Simulation summary

formula	case	theory	remark	result
F_O in low-density a-InGaZnO4 (4.75 g/cm³)	at an O site originally bonded to Ga at 1.83 Å, In at 2.10 Å, In at 2.21 Å	HSE06 (relaxed in HSE06)	a learned potential made the glass; not checked against measurements; one site in one model; includes a lasting rearrangement of the glass	(+1/−1) defect level below the bottom of the conduction band -0.20 eV
an O vacancy in amorphous In-Ga oxide (In:Ga = 2:1)	180-atom sample no. 5	DFT-HSE06	a learned potential made the glass; not checked against measurements; the RPA puts such levels lower in energy; corrected for the glass's own relaxation	depth of the thermodynamic transition level ε(+2/0) below the CBM, using the most stable site for each charge -0.51 eV
N occupying the oxygen site in amorphous 1:2:1 In-Ga-Zn oxide	at an O site originally bonded to Ga at 1.88 Å, Zn at 2.03 Å, Zn at 2.12 Å, In at 2.32 Å	HSE06 (relaxed in HSE06)	a learned potential made the glass; not checked against measurements, and a related check on crystals missed; the RPA puts such levels lower in energy; one site in one model	(+1/−1) defect level below the bottom of the conduction band 1.43 eV
two H at a single O vacancy site in amorphous In Ga Zn oxide with In, Ga and Zn in the atomic ratio 1:4:1	mean over sites	DFT-HSE06	a learned potential made the glass; not checked against measurements; the RPA puts such levels lower in energy	(+2/0) defect level below the bottom of the conduction band -0.18 eV; E_CBM − ε(+2/0), with any energy-lowering hop made in each charge state -0.10 eV
V_O in a-In-Ga-Zn-O (In:Ga:Zn = 10:1:1)	mean over 7 sites with 3 In around the O site	DFT-HSE06	a learned potential made the glass; not checked against measurements; the RPA puts such levels lower in energy; leaves out sites that trap nothing; some of its traps are shallow in r2SCAN, and may ionise in a larger cell	(+2/0) defect level below the bottom of the conduction band -0.32 eV
N occupying the oxygen site in amorphous 1:3:2 In-Ga-Zn oxide	at an O site originally bonded to Ga at 1.82 Å, Ga at 1.83 Å, Zn at 1.99 Å	HISS	a learned potential made the glass; not checked against measurements, and a related check on crystals missed; one site in one model	(+1/−1) defect level below the bottom of the conduction band 1.72 eV; (+1/−1) defect level above the top of the valence band 2.11 eV
N_O defect in amorphous Ga2O3	at an O site originally bonded to Ga at 1.82 Å, Ga at 1.91 Å, Ga at 1.95 Å	DFT-r2SCAN	a learned potential made the glass; not checked against measurements, and a related check on crystals missed; a single hole may be bound too weakly; one site in one model	(+1/0) defect level below the bottom of the conduction band 1.44 eV; (0/−1) defect level below the bottom of the conduction band 0.75 eV; (+1/0) defect level above the top of the valence band 1.08 eV; (0/−1) defect level above the top of the valence band 1.77 eV
N on O's site in amorphous In-Ga-Zn oxide (In:Ga:Zn = 5:1:6)	at an O site originally bonded to Zn at 1.94 Å, Zn at 1.97 Å, Zn at 2.03 Å, In at 2.10 Å	HISS	a learned potential made the glass; not checked against measurements, and a related check on crystals missed; a single hole may be bound too weakly; one site in one model	(+1/0) defect level below the bottom of the conduction band 0.93 eV; (0/−1) defect level below the bottom of the conduction band 0.82 eV; (+1/0) defect level above the top of the valence band 2.09 eV; (0/−1) defect level above the top of the valence band 2.20 eV
interstitial O2 in amorphous In-Ga-O (In:Ga = 1:2)	at a site beside a void where it rests at charge 0 as a triplet O2 molecule, with O bonded to Ga at 2.26 Å, and O bonded to no metal	DFT-r2SCAN	a learned potential made the glass; not checked against measurements, and a related check on crystals missed; one site in one model	(0/−2) defect level below the bottom of the conduction band 0.65 eV; (0/−1) defect level below the bottom of the conduction band 1.03 eV; (−1/−2) defect level below the bottom of the conduction band 0.26 eV
N occupying the oxygen site in amorphous 3:2:1 In-Ga-Zn oxide	at an O site originally bonded to Ga at 1.88 Å, Ga at 1.89 Å, In at 2.25 Å, In at 2.29 Å	DFT-r2SCAN	a learned potential made the glass; not checked against measurements, and a related check on crystals missed; a single hole may be bound too weakly; one site in one model	(+1/0) defect level below the bottom of the conduction band 0.61 eV; (0/−1) defect level below the bottom of the conduction band 0.62 eV; (+1/0) defect level above the top of the valence band 0.69 eV; (0/−1) defect level above the top of the valence band 0.67 eV
peroxide O-O dimer (self-trapped holes, defect charge +2) in amorphous Ga-Zn-O (1:1 Ga:Zn)	on atoms within a few Å of an O site at the top of the valence band, originally bonded to Zn at 1.86 Å, Ga at 1.97 Å, Zn at 2.01 Å, Zn at 2.01 Å	HISS	a learned potential made the glass; not checked against measurements, and a related check on crystals missed; one site in one model	(+2/0) defect level below the bottom of the conduction band 2.22 eV; (+2/0) defect level above the top of the valence band 1.24 eV
interstitial O in amorphous In-Ga oxide (In:Ga = 3:1)	at a site where it rests at charge 0 as a peroxide ion, with O bonded to In at 2.20 Å, In at 2.24 Å, and O bonded to Ga at 1.89 Å, In at 2.14 Å	HISS	a learned potential made the glass; not checked against measurements, and a related check on crystals missed; a single hole may be bound too weakly; one site in one model	(0/−1) defect level below the bottom of the conduction band 0.73 eV; (−1/−2) defect level below the bottom of the conduction band 1.27 eV; (0/−1) defect level above the top of the valence band 2.49 eV; (−1/−2) defect level above the top of the valence band 1.95 eV
N occupying the oxygen site in amorphous 1:1:4 In-Ga-Zn oxide	at an O site originally bonded to Ga at 1.84 Å, Ga at 1.88 Å, Zn at 2.02 Å, Zn at 2.25 Å	DFT-HSE06	a learned potential made the glass; not checked against measurements, and a related check on crystals missed; the RPA puts such levels lower in energy; one site in one model; includes a lasting rearrangement of the glass	(+1/−1) defect level below the bottom of the conduction band 0.70 eV
N on O's site in amorphous In-Ga-Zn oxide (In:Ga:Zn = 2:1:1)	at an O site originally bonded to Ga at 1.84 Å, Zn at 1.86 Å, In at 2.14 Å	DD-PBE0	a learned potential made the glass; not checked against measurements, and a related check on crystals missed; a single hole may be bound too weakly; one site in one model	(0/−1) defect level below the bottom of the conduction band 1.25 eV; (0/−1) defect level above the top of the valence band 2.00 eV
hydrogen interstitial (H_i) in amorphous In-Zn oxide with In:Zn = 1:3	mean over samples	HSE06 (relaxed in HSE06)	a learned potential made the glass; not checked against measurements; the RPA puts such levels lower in energy	energy below the CB edge at which the formation energies of the most stable +1 site and the most stable -1 site cross (hydride only for charge -1) -1.17 eV